crystal & system & theory & Wiberg bond index of the Si–C bond to the leaving group & IAO partial charge of the central Si [e] & charge of the departing C atom in the intrinsic atomic orbital basis [e] & Wiberg bond order of the Si–O bond being formed \\
\hline
first transition state in the aqueous cleavage of the Si-C bond of Si(OH)3-CH2F (a cluster model of a low-k film, as made or after a plasma) by acid hydrolysis with H3O⁺ & 3 further explicit waters, etchant at 1 mol/L, associative path; at this point: Si-O forms & ωB97M-V/SMD//B3LYP-D4 & 0.76 & 1.81 & -0.37 & 0.17 \\